Q: What does PBE give for PtNi7Si8 (Cm)?
A: The minimum distance from Pt to its nearest neighbors is 2.383 angstrom and the longest center-to-vertex distance in the Pt coordination polyhedron is 2.756 angstrom.

Q: What does PBEsol give for NiPtTi$_2$Si$_2$ (P2$_1$/m, no. 11)?
A: The minimum distance from Pt to its nearest neighbors is 2.421 angstrom and the longest center-to-vertex distance in the Pt coordination polyhedron is 2.943 angstrom.